alpha-quartz SiO2 (space group P3221), Sn on Si's site, charge -1, spin 1/2, about C1 symmetry, nucleus: O with 1 Si at 1.58 Å and 1 Sn at 1.98 Å, 1.98 Å from the atom with the most spin
functional: HSE06 hybrid DFT
remark: a lower, rearranged state exists
net p spin on the atom (in its PAW sphere): 0.028 electrons